DFT results

formula; space group; theory; unscreened plasma energy of the conduction electrons [eV]; minimum principal-axis bare plasma energy ħω_p,min [eV]; lowest plasmon excitation energy [eV]; plasmonic quality factor −ε_1/ε_2 at 633 nm; total solar absorptance of an opaque surface [%]; T_vis of a 10 nm film [%]
Mg5AgGa2; Pbam; DFT-r2SCAN; 5.96; 5.41; 11.96; 1.2; 19; 16